Simulation summary

compound  symmetry  system  theory  remark  result
hexagonal YRuAl  P-6m2, #187  -  DFT (PBEsol)  -  average volume per atom 19 Å3/atom
B19 MoRh  Pmma, #51  uniaxial strain ε = +1.2% along [010]  HISS  -  average volume per atom 14 Å3/atom
hexagonal Ni3In2Ag  P6/mmm, #191  -  HISS  -  theoretical bandgap 0.0 eV
half-Heusler TiIrSb  F-43m  -  PET-OMAD-S (machine-learned potential)  -  modulus of rigidity (Hill average) 44.96 GPa; VRH-averaged elastic modulus E 124.4 GPa; elastic tensor component C11 228.6 GPa; elastic tensor component C12 152.6 GPa; elastic tensor component C44 50.32 GPa; maximum zone-centre vibrational frequency of the computational cell 273.4 1/cm
triclinic InGa3Bi4S4  P1, #1  -  HSE06+D3(BJ)  -  average volume per atom 26 Å3/atom
Laves phase CsBi2  Fd-3m  -  DFT (PBEsol)  doubtful  average DOS within approximately ±0.2 eV of the Fermi level 0.725 states/eV per atom
rhombohedral NaRhS2  R-3m, #166  -  DFT (PBEsol)  -  average volume per atom 17 Å3/atom
trigonal PbH2CdO2Cl2  P3m1, #156  -  rev-vdW-DF2  -  E_form -1.2 eV per atom
hexagonal Ti5In  P-62m, #189  (0001) biaxial strain, ε = -0.5%  hybrid DFT (HSE06)  without LO-TO splitting  top zone-centre optical mode 277 1/cm
tetragonal GaAsO4  I-4, #82  -  DFT (r2SCAN)  -  m_e* 0.50 m_e
InCu2PSe4  I-42m  -  vdW-DF-cx  without LO-TO splitting  top zone-centre optical mode 230 1/cm
orthorhombic TiRuAl  Cmcm, #63  -  r2SCAN+SOC  -  average DOS within approximately ±0.2 eV of the Fermi level 0.592 states/eV per atom
rhombohedral Ca2Cu3Sn  R-3m, #166  -  hybrid DFT (HSE06)  -  average DOS within approximately ±0.2 eV of the Fermi level 0.366 states/eV per atom
MoNi4  R-3m  -  MACE-MPA-0 (machine-learned potential)  -  elastic tensor component C44 79.93 GPa; polycrystalline Poisson's ratio ν (Hill average) 0.342; longitudinal acoustic velocity (polycrystalline average) 5.885 km s⁻¹; polycrystalline transverse sound velocity 2.886 km s⁻¹; Debye temperature from elastic constants 421.6 K
orthorhombic Cd2Mg2STe2Se  Amm2, #38  -  rSCAN  -  theoretical smallest valence-to-conduction band gap at the same k-point 1.555 eV
tetragonal CuGaCl4  I-4, #82  -  DFT (PBEsol)  without LO-TO splitting  top zone-centre optical mode 351 1/cm